Computed values

formula  space group  theory  result
Al2MgSi10O24  P1  DFT-r2SCAN  average volume per atom 18.4 A^3/atom
garnet-type Dy2Ca3Ge3O12  -  DFT-r2SCAN  shear modulus 53 GPa; tensile modulus 138 GPa